(001)Ge/HfO2 structure, Hf atom (bonded to 6 O at 1.95 to 2.40 Å and 1 F at 2.43 Å; bonded to the added F; 2.2 Å into the amorphous HfO2 from the interface) at a Ge dangling bond (backed by three Ge) with added F (charge 0; at the interface) in a stack; HSE06 (remark: one small model of the interface); ground-state IAO charge of Hf 1.60 e
(001)Si/HfO2 structure, Hf atom (bonded to 5 O at 1.95 to 2.19 Å; 3.7 Å from the defect's centre; 2.4 Å into the amorphous HfO2 from the interface) at a Si dangling bond (backed by three Si) (charge 0; spin moment 1 μB; 0.7 Å into the Si from the interface) in a stack; HSE06 (remark: one small model of the interface); ground-state IAO charge of Hf 1.54 e
HfO2/SiO2 on Si(001), Hf atom (bonded to 5 O at 1.96 to 2.09 Å; 2.3 Å from the defect's centre; 1.1 Å into the amorphous HfO2 from the SiO2/HfO2 interface nearest the channel's upper face) at an O vacancy (charge +2; 2.7 Å into the amorphous HfO2 from the SiO2/HfO2 interface nearest the channel's upper face) in a stack; HSE06 (remark: one small model of the interface); ground-state IAO charge of Hf 1.64 e
amorphous HfO2 film on amorphous InGaZnO4, Hf atom (bonded to 6 O at 2.01 to 2.16 Å; 4.0 Å from the defect's centre; 4.3 Å into the amorphous HfO2 from the interface) at interstitial O (charge -2; 5.8 Å into the amorphous HfO2 from the interface) in a stack; HSE06 (remark: one small model of the interface; includes a wider rearrangement of the stack; atoms move off their sites); ground-state IAO charge of Hf 1.55 e
amorphous HfO2 film on amorphous Al2O3, Hf atom (bonded to 6 O at 1.99 to 2.22 Å; 2.4 Å from the defect's centre; 1.7 Å into the amorphous HfO2 from the interface) at an O vacancy (charge +2; 0.1 Å into the amorphous Al2O3 from the interface) in a stack; HSE06 (remark: one small model of the interface; includes a wider rearrangement of the stack; atoms move off their sites; a lower structure may be missing); ground-state IAO charge of Hf 1.57 e
single-layer WSe2 with an amorphous HfO2 overlayer, Hf atom (bonded to 6 O at 1.94 to 2.55 Å; 1.9 Å from the defect's centre; 2.4 Å into the amorphous HfO2 from the interface) at an O vacancy (charge 0; 4.2 Å into the amorphous HfO2 from the interface) in a stack; HSE06 on HSE06+D3(BJ) geometries (remark: one small model of the interface); ground-state IAO charge of Hf 1.32 e
Hf0.5Zr0.5O2/SiO2 gate stack on Si(001), Hf atom (bonded to 5 O at 1.91 to 2.21 Å and 1 H at 2.35 Å; bonded to the added H; 2.9 Å into the amorphous Hf0.5Zr0.5O2 from the SiO2/Hf0.5Zr0.5O2 interface nearest the channel's lower face) at interstitial H (charge -1; 4.7 Å into the amorphous Hf0.5Zr0.5O2 from the SiO2/Hf0.5Zr0.5O2 interface nearest the channel's lower face) in a stack; HSE06 (remark: one small model of the interface); ground-state IAO charge of Hf 1.58 e
amorphous SiO2 with a monoclinic HfO2(001) overlayer, Hf atom (bonded to 6 O at 2.06 to 2.33 Å and 1 Si at 2.86 Å; 2.0 Å from the defect's centre; 0.9 Å into the monoclinic HfO2 from the interface) at an O vacancy (charge -1; spin moment 1 μB; 0.6 Å into the amorphous SiO2 from the interface) in a stack; HSE06 (remark: one small model of the interface); ground-state IAO charge of Hf 1.25 e